## 4H-SiC(0001), with one H on each top Si atom, recoil ejection of C from the surface, kick along the outward normal to the C atom, which has 4 C-Si bonds to the surface and lies 2.10 Å below the highest atom, 0.98 nm² cell at 0 K, one trajectory after a recoil of 19.71 eV
r2SCAN molecular dynamics results
force pulling the C back (at 33.01 fs): 1.76 eV/Å
force pulling the C back (at 43.8 fs): 0.49 eV/Å
force pulling the C back (at 55.57 fs): 1.08 eV/Å
force pulling the C back (at 69.99 fs): 0.20 eV/Å